At the hybrid DFT (HSE06) level, N on O's site near the interface of amorphous HfO2 on amorphous In3GaZn2O8 (0.5 Å into the amorphous HfO2 from interface 1, at a site bonded to 2 Hf + 1 In + 1 Zn, Fermi level at the VBM of amorphous In3GaZn2O8, against N2 molecules and O2 molecules) (remark: one site in one model; includes a wider rearrangement of the stack; not converged with the cell's size; not checked against measurements) shows a formation energy (charge +5) of -2.07 eV, a formation energy (charge +4) of -0.93 eV and a formation energy (charge +3) of 1.24 eV.

At the r2SCAN molecular dynamics level, the P PKA in indium monophosphide in No. 216 (bonded to 4 In, 144-atom cell at 0 K, kicked along [0.17 -1 0.01], 48° from pointing at a bonded neighbour, on a line that passes 1.7 Å from the In atom 4.6 Å ahead, one trajectory after a recoil of 15.7 eV) shows a kinetic energy of the struck atom (at 435.08 fs) of 0.42 eV, a kinetic energy of the struck atom (at 653.93 fs) of 0.10 eV and a kinetic energy of the struck atom (at 977.42 fs) of 0.10 eV.

According to DFT (r2SCAN), an In atom (bonded to 4 O; to 5 O without the defect; 2.21 Å from the defect) at an O vacancy (charge +2; the missing O was bonded to 4 In; nearest metals In at 2.2 Å, In at 2.3 Å, In at 2.4 Å, In at 2.8 Å and Zn at 3.2 Å) in a-In-Zn-O (cation ratio In:Zn = 1:1) (remark: such values missed their lab check, which had only other elements; a learned potential made the glass) has a quadrupole coupling C_Q of ¹¹⁵In of -286 MHz and a field-gradient asymmetry η of 0.18.

According to r2SCAN-D4/SMD//B3LYP-D4, the reaction of the SiGe model cluster SiH(GeH₃)₂-GeH₃ with OH⁻ and N(CH₃)₄⁺ in water that breaks the Si–Ge bond (3 further explicit waters, etchant at 1 mol/L, its parts already together, associative path) (remark: this method missed its lab check; the change with temperature is unreliable; ωB97M-V's barriers for Ge and SiGe are far above those from measured etch rates) has a log10 of the Eyring rate per bond in s⁻¹ (80 °C, 1 mol/L of preassociated etchant) of 3.6.

At the HSE06 (partly with r2SCAN force constants) + T-matrix level, a vacancy on the As sublattice of zincblende aluminium arsenide in No. 216 (charge +1) (remark: not checked against measurements; the defect's scattering is probably a little low; a charged defect's resonance can depend on the cell's size; a lower structure may have been missed; this charge state may not be the stable one; rough, as an atom is too loosely held to be harmonic) shows a lowest resonant phonon-scattering frequency (sharp or broad, from the scattering phase shifts) of 0.95 THz.

According to rev-vdW-DF2, CH₃ on the hfac-covered Ru(0001) surface (1.3 hfac nm⁻²) (1.59 nm² cell, hfac: hexafluoroacetylacetonate) (remark: this method missed its lab check on clean surfaces) has an adsorption energy (negative if bound) of -2.55 eV.

At the RPBE level, a single Mn adatom on Mo(110) under 3% of biaxial tension (remark: the same calculation in r2SCAN+rVV10 missed its lab check on metal adatoms) shows an adsorption energy from the free atom (negative if bound) of -2.843 eV.

At the DFT-LDA level, t-ZrO₂ (P42/nmc) (clamped to the polar phase's (011) plane at -1% biaxial strain, in its own lowest orientation) (remark: the same calculation in r2SCAN+rVV10 missed its lab check) shows an energy relative to the polar Pca21 film of 8.3 meV per formula unit.

At the DFT (r2SCAN) level, a substitutional C impurity at the Si site neighboring the N vacancy in beta-trisilicon tetranitride in No. 176 (on the N site with 3 Si neighbours at a mean 1.73 Å, net spin 1 μB at charge 0 and 0 μB at charge -1, in a metastable form at charge -1) (remark: such barriers missed their lab check, and real ones can be far lower) shows a classical capture barrier from the configuration-coordinate curves (electron capture at charge 0) of 0.11 eV, a Marcus capture barrier (electron capture at charge 0) of 0.01 eV, a classical capture barrier from the configuration-coordinate curves (hole capture at charge -1) of 0.74 eV and a Marcus capture barrier (hole capture at charge -1) of 0.67 eV.

According to DFT (PBEsol), In at the Mo(110)/α-quartz SiO₂(0001) coincidence interface with O-terminated SiO₂ (one solute atom per 1.19 nm², matched at 17:6 surface cells, rotated by 4.7°, SiO2 strained by -0.9% and -4.3%) (remark: not checked against measurements; an idealized interface, with no sites tried inside the SiO2; the partner has distorted) has a segregation energy from a substitutional site in bulk Mo (negative if bound) (most stable site) of -1.04 eV.

According to hybrid DFT (HSE06), a substitutional Ca impurity at the Al site in wurtzite aluminium nitride (charge +1, spin 1, about Cs symmetry, nucleus: N with 3 Al at 1.91 to 1.94 Å and 1 Ca at 2.23 Å, with the most spin, mean of 2 alike) has a principal ¹⁴N hyperfine value (smallest in size) of -6.64 MHz, a principal ¹⁴N hyperfine value (middle in size) of -6.67 MHz, a principal ¹⁴N hyperfine value (largest in size) of 46.9 MHz and a core-polarization part of the isotropic ¹⁴N hyperfine coupling of -17.7 MHz.

According to transition-state theory with Eckart tunneling on ωB97M-V//ωB97X-D3(BJ), the gas-phase protolysis MoH2Cp2 + HN(CH3)2 → MoH(N(CH3)2)Cp2 + H2 (remark: this method missed its lab check on rates) has a log10 of the rate constant in cm³ molecule⁻¹ s⁻¹ (100 °C, high-pressure limit) of -53.7, a log10 of the rate constant in cm³ molecule⁻¹ s⁻¹ (200 °C, high-pressure limit) of -45.5, a log10 of the rate constant in cm³ molecule⁻¹ s⁻¹ (300 °C, high-pressure limit) of -40.1 and a log10 of the rate constant in cm³ molecule⁻¹ s⁻¹ (400 °C, high-pressure limit) of -36.3.